Relaxed structures from a DFT study of interstitial Na at the perfect screw dislocation in CdTe (F-43m)

They can include metastable forms and reference structures, such as a clean host or a free molecule. Learned potentials proposed many of the starting structures, and made any amorphous part.

The defect in the dipole's cell (Cd288NaTe288, charge +2), relaxed in r2SCAN:
577
Lattice="24.4714 -22.6404 2.3182 23.7863 22.6404 -2.3204 0 0 18.5481" pbc="T T T"
Cd 16.961 11.664 -0.85
Cd 33.032 11.859 -0.902
Cd 30.333 8.093 -0.813
Te 16.988 14.492 -0.831
Te 27.67 7.114 -0.678
Cd 22.305 7.969 -0.661
Te 22.316 10.807 -0.659
Te 30.35 10.924 -0.736
Cd 24.983 11.781 -0.632
Cd 19.635 15.475 -0.553
Te 24.978 14.617 -0.477
Cd 27.643 15.595 -0.527
Te 19.637 18.309 -0.309
Te 27.586 18.425 -0.232
Cd 22.275 19.33 -0.17
Te 2.277 -0.466 0.246
Cd 45.141 0.416 0.348
Cd 4.933 0.515 0.291
Cd 14.451 -3.309 0.482
Te 42.48 -0.579 0.501
Te 10.294 -0.437 0.511
Te 36.099 -4.143 0.555
Te 4.897 3.341 0.557
Cd 39.764 4.202 0.794
Cd 7.562 4.292 0.754
Te 7.567 7.128 0.807
Cd 37.128 0.432 0.898
Cd 36.049 -6.996 0.978
Te 37.081 3.264 1.04
Te 39.738 7.037 0.984
Cd 10.253 8.02 1.08
Cd 34.38 8.047 1.245
Cd 12.918 11.82 1.15
Te 12.942 3.245 1.29
Te 15.612 7.011 1.343
Cd 11.918 -6.957 1.408
Cd 12.915 0.409 1.402
Te 34.371 10.886 1.39
Cd 15.626 4.171 1.53
Cd 31.66 4.347 1.515
Te 31.685 7.17 1.494
Cd 18.291 7.941 1.548
Te 18.295 10.777 1.5
Te 9.247 -7.942 1.607
Cd 26.323 8.029 1.649
Cd 29 11.835 1.603
Te 11.931 -4.122 1.726
Te 34.387 -0.194 1.682
Te 20.992 3.241 1.727
Te 29.012 3.357 1.729
Te 23.657 7.053 1.664
Te 26.332 10.864 1.682
Cd 20.963 11.738 1.652
Cd 23.655 4.22 1.784
Te 20.956 14.575 1.785
Te 28.997 14.67 1.774
Cd 23.621 15.543 1.847
Cd 38.616 -3.367 1.904
Te 18.348 -0.572 1.852
Cd 29.008 0.535 1.943
Cd 6.46 -3.232 1.978
Cd 34.098 -2.927 1.974
Te 26.368 -0.466 2.041
Cd 21.006 0.411 1.974
Cd 26.223 19.358 2.109
Te 23.562 18.372 2.151
Te 23.833 -4.276 2.466
Cd 18.519 -3.355 2.52
Cd 26.471 -3.276 2.457
Te 31.764 -4.226 2.6
Te 46.506 -0.513 2.645
Te 6.28 -0.443 2.59
Cd 0.914 0.473 2.584
Cd 24.002 -18.417 2.842
Cd 23.946 -7.102 2.78
Te 15.866 -4.299 2.807
Cd 8.925 0.536 2.835
Te 21.333 -19.392 2.914
Te 21.282 -8.064 2.858
Te 29.342 -7.98 2.857
Cd 41.068 0.362 2.856
Te 23.998 -15.582 2.972
Cd 26.668 -14.618 2.979
Te 26.674 -11.778 2.953
Cd 21.297 -10.898 2.988
Cd 29.345 -10.823 3.034
Cd 32.035 -7.084 2.992
Cd 18.631 -14.676 3.098
Cd 15.921 -7.119 3.111
Te 38.421 -0.686 3.136
Te 41.084 3.204 3.088
Te 8.917 3.36 3.082
Te 18.626 -11.841 3.155
Te 34.72 -11.776 3.243
Te 37.386 -7.979 3.338
Cd 38.397 8.02 3.321
Cd 35.738 4.236 3.396
Te 11.593 7.057 3.422
Cd 13.257 -10.805 3.507
Te 35.724 7.074 3.537
Te 14.268 10.822 3.486
Cd 11.592 4.214 3.575
Cd 14.274 7.982 3.636
Te 13.253 -7.967 3.682
Cd 33.035 11.85 3.731
Cd 40.116 -7.223 3.775
Te 14.302 -0.659 3.845
Te 33.024 3.459 3.832
Cd 30.344 8.077 3.838
Cd 16.949 11.722 3.809
Te 16.959 3.198 3.873
Te 19.634 7.003 3.878
Te 30.354 10.912 3.907
Te 16.945 14.556 3.852
Cd 7.886 -7.021 3.953
Cd 32.94 0.667 4.021
Cd 19.627 4.166 4.025
Te 27.677 7.109 3.965
Cd 22.301 7.976 3.975
Te 22.31 10.814 3.972
Cd 24.978 11.784 4.004
Te 40.047 -4.449 4.076
Cd 16.947 0.352 4.124
Te 25.012 3.296 4.112
Cd 27.672 4.278 4.058
Cd 19.601 15.517 4.102
Cd 27.637 15.593 4.109
Cd 10.463 -3.176 4.173
Te 24.971 14.62 4.156
Te 7.82 -4.183 4.26
Cd 42.688 -3.467 4.271
Te 22.379 -0.518 4.319
Te 30.348 -0.417 4.29
Cd 25.034 0.469 4.358
Te 19.511 18.358 4.379
Te 27.58 18.423 4.4
Cd 22.187 19.308 4.474
Te 27.788 -4.248 4.808
Cd 22.522 -3.325 4.786
Te 19.869 -4.303 4.854
Cd 30.385 -3.199 4.864
Te 2.272 -0.471 4.876
Cd 4.931 0.511 4.924
Cd 45.141 0.398 5.004
Te 25.298 -8.031 5.11
Cd 14.451 -3.309 5.119
Te 42.44 -0.606 5.146
Te 10.294 -0.439 5.149
Te 25.352 -19.339 5.152
Cd 19.971 -18.464 5.245
Cd 28.02 -18.368 5.196
Cd 19.938 -7.127 5.175
Cd 27.967 -7.077 5.155
Te 4.895 3.337 5.192
Te 28.023 -15.532 5.3
Cd 22.641 -14.666 5.296
Te 22.643 -11.828 5.304
Cd 25.312 -10.868 5.265
Te 33.453 -7.94 5.331
Te 19.969 -15.628 5.403
Cd 30.696 -14.572 5.431
Te 30.715 -11.73 5.364
Te 17.272 -8.064 5.421
Te 36.42 -4.153 5.436
Cd 39.729 4.206 5.405
Cd 7.561 4.29 5.389
Te 7.566 7.126 5.443
Cd 17.28 -10.898 5.484
Cd 33.401 -10.795 5.54
Cd 37.062 0.372 5.534
Te 39.729 7.039 5.616
Cd 36.138 -6.959 5.687
Te 37.068 3.222 5.676
Cd 10.251 8.022 5.716
Te 14.597 -11.785 5.797
Cd 12.948 11.747 5.803
Te 12.942 3.244 5.926
Cd 34.382 8.043 5.879
Cd 11.918 -6.961 6.044
Cd 12.915 0.409 6.038
Te 15.611 7.012 5.977
Te 34.373 10.881 6.025
Te 31.694 7.146 6.146
Te 18.295 10.783 6.131
Te 9.249 -7.95 6.244
Cd 15.625 4.172 6.164
Cd 31.684 4.319 6.203
Cd 18.287 7.946 6.18
Cd 28.999 11.834 6.237
Na 40.21 -2.519 6.341
Te 34.352 -0.316 6.279
Te 23.655 7.056 6.297
Cd 26.322 8.03 6.285
Te 26.33 10.865 6.316
Cd 20.962 11.748 6.284
Te 11.931 -4.125 6.363
Cd 34.099 -3.1 6.406
Te 20.99 3.245 6.359
Te 29.025 3.349 6.382
Cd 23.653 4.223 6.418
Te 20.955 14.586 6.41
Te 28.994 14.669 6.409
Te 18.348 -0.569 6.487
Cd 23.624 15.548 6.484
Cd 6.455 -3.233 6.612
Cd 21.006 0.415 6.609
Cd 29.033 0.529 6.623
Te 26.394 -0.476 6.696
Cd 26.213 19.36 6.736
Te 23.551 18.378 6.771
Te 23.875 -4.268 7.123
Te 31.74 -4.249 7.188
Cd 18.518 -3.352 7.158
Cd 26.529 -3.285 7.153
Te 6.277 -0.444 7.225
Cd 0.917 0.467 7.213
Te 46.51 -0.523 7.284
Cd 23.952 -7.096 7.419
Te 15.867 -4.298 7.444
Te 21.314 -19.408 7.55
Cd 23.987 -18.429 7.48
Te 21.288 -8.06 7.496
Te 29.336 -7.995 7.49
Cd 8.923 0.534 7.471
Te 23.99 -15.592 7.609
Cd 26.661 -14.626 7.615
Te 26.668 -11.786 7.588
Cd 21.298 -10.896 7.625
Cd 32.028 -7.101 7.599
Cd 41.113 0.496 7.568
Cd 18.626 -14.677 7.732
Cd 29.34 -10.836 7.667
Cd 15.922 -7.119 7.748
Te 41.067 3.295 7.734
Te 8.916 3.357 7.718
Te 18.626 -11.841 7.791
Te 34.726 -11.774 7.886
Cd 37.494 -3.307 7.886
Te 38.334 -0.495 7.92
Te 37.446 -8.05 7.997
Cd 35.734 4.224 8.027
Cd 38.393 8.013 7.961
Cd 13.258 -10.808 8.145
Te 11.593 7.053 8.059
Cd 11.591 4.211 8.211
Te 35.72 7.063 8.172
Te 14.279 10.801 8.153
Te 13.254 -7.969 8.319
Cd 14.278 7.962 8.283
Cd 16.954 11.726 8.439
Cd 33.036 11.85 8.365
Cd 40.092 -7.104 8.478
Te 14.299 -0.659 8.48
Te 16.956 3.199 8.508
Te 33.06 3.343 8.486
Te 19.632 7.005 8.509
Cd 30.343 8.078 8.474
Te 30.355 10.911 8.541
Te 16.958 14.563 8.492
Cd 7.885 -7.024 8.586
Te 27.676 7.108 8.6
Cd 22.298 7.98 8.606
Te 22.309 10.818 8.602
Cd 24.977 11.787 8.638
Cd 33.045 0.519 8.719
Te 25.01 3.296 8.745
Cd 19.624 4.167 8.657
Cd 27.669 4.277 8.698
Cd 19.622 15.502 8.744
Cd 27.637 15.597 8.742
Cd 10.459 -3.179 8.808
Cd 16.944 0.353 8.757
Te 24.971 14.623 8.791
Te 40.07 -4.289 8.94
Te 7.816 -4.186 8.893
Te 22.381 -0.517 8.953
Te 30.401 -0.436 8.954
Cd 25.036 0.469 8.994
Te 27.573 18.427 9.03
Cd 42.754 -3.331 9.105
Te 19.582 18.334 9.081
Cd 22.238 19.327 9.121
Cd 22.525 -3.324 9.422
Te 19.872 -4.301 9.489
Te 27.929 -4.221 9.475
Te 2.273 -0.47 9.51
Cd 30.584 -3.202 9.58
Cd 45.156 0.439 9.629
Cd 4.931 0.509 9.56
Te 25.317 -8.016 9.746
Te 25.349 -19.344 9.786
Cd 28.017 -18.373 9.831
Cd 19.939 -7.126 9.811
Cd 27.984 -7.052 9.792
Cd 14.448 -3.309 9.754
Te 42.487 -0.552 9.778
Te 10.291 -0.441 9.786
Te 4.894 3.336 9.827
Cd 19.987 -18.444 9.887
Te 28.019 -15.537 9.936
Cd 22.649 -14.653 9.932
Te 22.653 -11.816 9.94
Cd 25.323 -10.854 9.901
Te 19.974 -15.61 10.039
Te 30.706 -11.741 10
Te 33.413 -7.952 9.973
Cd 7.56 4.285 10.026
Cd 30.692 -14.582 10.069
Cd 17.279 -10.898 10.12
Te 17.274 -8.064 10.058
Cd 39.753 4.238 10.117
Te 7.564 7.12 10.08
Cd 33.386 -10.802 10.177
Cd 36.142 -7.152 10.313
Te 36.297 -4.302 10.264
Te 39.74 7.069 10.265
Te 14.597 -11.789 10.435
Cd 37.059 0.53 10.388
Te 37.063 3.338 10.364
Cd 10.249 8.014 10.353
Cd 34.378 8.042 10.512
Cd 12.939 11.723 10.464
Te 12.94 3.241 10.563
Te 15.613 7.003 10.626
Cd 11.919 -6.962 10.679
Cd 12.911 0.406 10.674
Te 34.37 10.881 10.66
Cd 15.625 4.164 10.805
Cd 31.696 4.295 10.809
Te 31.697 7.126 10.77
Cd 18.289 7.942 10.814
Te 18.299 10.779 10.762
Te 9.249 -7.95 10.877
Te 23.653 7.056 10.927
Cd 26.319 8.031 10.917
Te 26.331 10.866 10.948
Cd 20.967 11.738 10.924
Cd 28.998 11.839 10.868
Te 11.929 -4.127 10.997
Te 34.427 -0.422 11.046
Te 20.986 3.243 10.99
Te 29.03 3.341 11.012
Cd 23.648 4.223 11.049
Te 28.997 14.674 11.04
Te 18.343 -0.569 11.12
Te 20.966 14.574 11.055
Cd 23.628 15.552 11.122
Cd 6.45 -3.233 11.246
Cd 21.001 0.413 11.239
Te 26.401 -0.474 11.326
Cd 29.05 0.519 11.268
Cd 38.74 -3.435 11.434
Te 23.57 18.38 11.423
Cd 26.228 19.365 11.378
Te 23.894 -4.262 11.749
Cd 18.512 -3.352 11.789
Cd 26.553 -3.286 11.764
Te 31.97 -4.187 11.91
Te 46.524 -0.507 11.909
Te 6.275 -0.444 11.862
Cd 0.928 0.476 11.851
Cd 24.007 -18.409 12.116
Te 21.295 -8.052 12.131
Te 29.353 -7.971 12.125
Cd 23.959 -7.09 12.053
Te 15.862 -4.299 12.078
Cd 34.569 -3.091 12.114
Cd 8.922 0.532 12.109
Te 21.334 -19.374 12.189
Te 24 -15.574 12.245
Te 26.679 -11.771 12.225
Cd 41.087 0.385 12.165
Cd 26.671 -14.61 12.252
Cd 21.306 -10.887 12.261
Cd 29.351 -10.814 12.303
Cd 32.033 -7.039 12.261
Cd 18.639 -14.661 12.375
Te 18.633 -11.827 12.429
Cd 15.921 -7.12 12.384
Te 41.1 3.226 12.376
Te 8.914 3.355 12.355
Te 34.717 -11.783 12.522
Te 38.467 -0.674 12.479
Cd 38.399 8.029 12.612
Te 37.439 -8.08 12.678
Cd 35.707 4.285 12.713
Te 11.591 7.048 12.696
Cd 13.257 -10.81 12.782
Cd 11.59 4.206 12.849
Te 35.715 7.112 12.826
Te 14.281 10.791 12.806
Cd 14.275 7.952 12.931
Te 13.253 -7.97 12.956
Cd 33.034 11.851 13
Te 14.296 -0.661 13.117
Te 16.955 3.194 13.149
Te 33.04 3.374 13.129
Te 19.636 6.994 13.14
Cd 30.34 8.082 13.09
Cd 16.966 11.682 13.088
Cd 40.108 -7.198 13.152
Cd 7.888 -7.023 13.221
Te 27.674 7.11 13.231
Cd 22.302 7.969 13.243
Te 22.319 10.806 13.237
Te 30.352 10.915 13.171
Te 16.975 14.513 13.16
Cd 19.625 4.157 13.293
Cd 27.666 4.278 13.321
Cd 24.983 11.785 13.273
Cd 10.461 -3.178 13.442
Cd 16.941 0.349 13.395
Cd 33.038 0.556 13.352
Te 25.005 3.299 13.376
Te 24.983 14.62 13.424
Cd 19.627 15.497 13.384
Cd 27.646 15.598 13.378
Te 7.818 -4.184 13.524
Te 40.133 -4.39 13.649
Te 22.374 -0.514 13.583
Te 30.402 -0.443 13.597
Cd 25.029 0.472 13.615
Te 19.593 18.322 13.725
Te 27.595 18.428 13.664
Cd 42.752 -3.335 13.75
Cd 22.238 19.324 13.77
Cd 22.519 -3.323 14.037
Te 19.868 -4.301 14.118
Te 27.919 -4.221 14.106
Cd 30.577 -3.235 14.185
Te 2.277 -0.465 14.151
Cd 4.934 0.514 14.199
Cd 45.173 0.434 14.263
Te 25.358 -19.336 14.423
Te 25.315 -8.016 14.382
Cd 19.942 -7.124 14.446
Cd 27.98 -7.051 14.423
Cd 14.445 -3.311 14.39
Te 42.515 -0.558 14.406
Te 10.29 -0.441 14.424
Cd 19.986 -18.446 14.531
Cd 28.025 -18.367 14.468
Cd 25.324 -10.854 14.538
Te 36.104 -4.147 14.511
Te 4.898 3.341 14.465
Te 28.022 -15.531 14.572
Cd 22.65 -14.653 14.571
Te 22.654 -11.815 14.577
Te 30.705 -11.736 14.635
Te 33.39 -7.955 14.614
Te 19.978 -15.611 14.679
Cd 30.694 -14.577 14.705
Te 17.275 -8.059 14.694
Cd 39.759 4.203 14.719
Cd 7.563 4.293 14.663
Te 7.568 7.128 14.717
Cd 17.283 -10.892 14.759
Cd 33.387 -10.804 14.815
Cd 36.062 -6.985 14.886
Cd 37.064 0.434 14.865
Te 39.738 7.04 14.898
Te 37.076 3.266 14.963
Cd 10.254 8.023 14.989
Te 14.599 -11.776 15.076
Cd 12.927 11.806 15.072
Te 12.94 3.239 15.201
Cd 34.371 8.065 15.169
Cd 11.917 -6.962 15.316
Cd 12.912 0.404 15.313
Te 15.614 6.997 15.271
Te 34.368 10.9 15.304
Cd 15.624 4.158 15.448
Cd 31.66 4.342 15.427
Te 31.683 7.165 15.403
Te 18.319 10.74 15.401
Te 9.247 -7.948 15.515
Cd 18.299 7.908 15.456
Cd 28.999 11.839 15.504
Te 11.926 -4.126 15.634
Te 20.985 3.245 15.63
Te 29.013 3.346 15.643
Te 23.654 7.056 15.568
Cd 26.32 8.032 15.552
Te 26.331 10.867 15.587
Cd 20.98 11.719 15.56
Te 34.423 -0.447 15.657
Cd 23.649 4.223 15.685
Te 20.989 14.553 15.681
Te 28.996 14.674 15.681
Cd 38.573 -3.325 15.841
Te 18.342 -0.57 15.757
Cd 23.643 15.543 15.757
Cd 6.468 -3.228 15.881
Cd 20.999 0.415 15.873
Cd 29.028 0.521 15.883
Te 26.379 -0.467 15.955
Te 23.606 18.373 16.048
Cd 26.256 19.367 16.011
Te 23.86 -4.27 16.374
Cd 18.512 -3.353 16.421
Cd 26.506 -3.279 16.364
Te 6.278 -0.441 16.502
Cd 0.929 0.473 16.494
Te 31.937 -4.184 16.558
Cd 34.588 -3.19 16.634
Te 46.526 -0.51 16.556
Cd 23.955 -7.097 16.689
Te 15.861 -4.298 16.714
Cd 8.923 0.538 16.747
Te 21.344 -19.377 16.827
Cd 24.012 -18.408 16.755
Te 21.29 -8.058 16.768
Te 29.338 -7.977 16.763
Cd 41.111 0.371 16.769
Te 24.002 -15.574 16.883
Cd 26.673 -14.611 16.889
Te 26.676 -11.772 16.862
Cd 21.302 -10.893 16.898
Cd 29.348 -10.818 16.939
Cd 32.009 -7.028 16.894
Cd 18.631 -14.671 17.011
Cd 15.921 -7.118 17.021
Te 38.457 -0.646 17.048
Te 41.097 3.215 17.003
Te 8.916 3.361 16.993
Te 18.629 -11.836 17.066
Te 34.723 -11.772 17.156
Te 37.393 -7.988 17.243
Cd 38.399 8.017 17.239
Cd 35.729 4.246 17.307
Te 11.591 7.054 17.332
Cd 13.258 -10.802 17.423
Te 14.261 10.825 17.415
Cd 11.592 4.212 17.486
Te 35.721 7.083 17.451
Te 13.253 -7.963 17.594
Cd 14.268 7.984 17.556
Te 33.027 3.435 17.731
Cd 40.076 -7.151 17.758
Te 14.3 -0.66 17.757
Te 16.961 3.192 17.789
Te 19.639 6.994 17.795
Cd 7.887 -7.021 17.86
Cd 32.998 0.63 17.877
Cd 19.63 4.158 17.939
Cd 16.947 0.347 18.037
Te 25.001 3.3 18.015
Cd 27.659 4.283 17.955
Te 40.003 -4.334 18.101
Cd 10.462 -3.176 18.084
Te 7.819 -4.182 18.168
Te 22.364 -0.516 18.221
Te 30.386 -0.43 18.211
Cd 42.65 -3.356 18.332
Cd 25.016 0.473 18.25
Te 27.824 -4.24 18.719
Cd 22.504 -3.325 18.671
Te 19.856 -4.306 18.755
Cd 30.445 -3.232 18.759
Te 25.304 -8.026 19.022
Te 25.359 -19.338 19.063
Cd 28.025 -18.368 19.106
Cd 19.937 -7.129 19.083
Cd 27.972 -7.068 19.064
Cd 19.981 -18.455 19.162
Te 28.021 -15.533 19.21
Cd 22.647 -14.659 19.207
Te 22.649 -11.821 19.215
Cd 25.318 -10.863 19.176
Te 33.383 -7.963 19.237
Te 19.975 -15.619 19.314
Cd 30.693 -14.579 19.342
Te 30.7 -11.739 19.274
Te 17.271 -8.065 19.331
Cd 17.28 -10.898 19.395
Cd 33.383 -10.814 19.45
Te 14.597 -11.786 19.711
